With DFT (r2SCAN), we obtain for Zn3Pr (space group Pnma) a hyperbolic spectral bandwidth Δ(ħω) of 0.00 eV and an average interband contribution to Im(ε) in the 800–2500 nm range of 40. Calculations on In3AuNi2Mg3 (space group P-62m) with DFT (r2SCAN) yield a hyperbolic spectral bandwidth Δ(ħω) of 0.00 eV and an average interband contribution to Im(ε) in the 800–2500 nm range of 55. With DFT (r2SCAN), we obtain for Zn4Mg4Ba5 (space group I4/m) a hyperbolic spectral bandwidth Δ(ħω) of 0.00 eV and an average interband contribution to Im(ε) in the 800–2500 nm range of 39. With r²SCAN+rVV10, we obtain for Sc5Se8 (space group C2/m) a hyperbolic spectral bandwidth Δ(ħω) of 0.00 eV and an average interband contribution to Im(ε) in the 800–2500 nm range of 4.4. Calculations on AlZn3La4 (space group R-3m) with DFT (r2SCAN) yield a hyperbolic spectral bandwidth Δ(ħω) of 0.00 eV and an average interband contribution to Im(ε) in the 800–2500 nm range of 30. Calculations on Zn15Cu2Sr2 (space group R-3m) with DFT (r2SCAN) yield a hyperbolic spectral bandwidth Δ(ħω) of 0.00 eV and an average interband contribution to Im(ε) in the 800–2500 nm range of 55. With DFT (r2SCAN), we obtain for Al2Pt2La (space group I4/mmm) a hyperbolic spectral bandwidth Δ(ħω) of 0.00 eV and an average interband contribution to Im(ε) in the 800–2500 nm range of 31. Calculations on TiHfCSb (space group P63mc) with DFT (r2SCAN) yield a hyperbolic spectral bandwidth Δ(ħω) of 0.00 eV and an average interband contribution to Im(ε) in the 800–2500 nm range of 31. Calculations on Ga3Pt4LaSr2 (space group P-4m2) with DFT (r2SCAN) yield a hyperbolic spectral bandwidth Δ(ħω) of 0.00 eV and an average interband contribution to Im(ε) in the 800–2500 nm range of 33. Calculations on ZnNi2La (space group Pmmn) with DFT (r2SCAN) yield a hyperbolic spectral bandwidth Δ(ħω) of 0.00 eV and an average interband contribution to Im(ε) in the 800–2500 nm range of 41. With DFT (r2SCAN), we obtain for LaMg3Ag2 (space group P6/mmm) a hyperbolic spectral bandwidth Δ(ħω) of 0.00 eV and an average interband contribution to Im(ε) in the 800–2500 nm range of 37. Calculations on Zn8MgLa3 (space group R3m) with DFT (r2SCAN) yield a hyperbolic spectral bandwidth Δ(ħω) of 0.00 eV and an average interband contribution to Im(ε) in the 800–2500 nm range of 68. Calculations on Au4La3Ca (space group I4/mmm) with DFT (r2SCAN) yield a hyperbolic spectral bandwidth Δ(ħω) of 0.00 eV and an average interband contribution to Im(ε) in the 800–2500 nm range of 27. Calculations on Zn6Cu5 (space group Immm) with DFT (r2SCAN) yield a hyperbolic spectral bandwidth Δ(ħω) of 0.00 eV and an average interband contribution to Im(ε) in the 800–2500 nm range of 34. With r²SCAN+rVV10, we obtain for La6P2Te3S (space group C2/m) a hyperbolic spectral bandwidth Δ(ħω) of 0.25 eV and an average interband contribution to Im(ε) in the 800–2500 nm range of 13. Calculations on Bi4PdRh3Sr2 (space group P-4m2) with r²SCAN+rVV10 yield a hyperbolic spectral bandwidth Δ(ħω) of 0.00 eV and an average interband contribution to Im(ε) in the 800–2500 nm range of 33.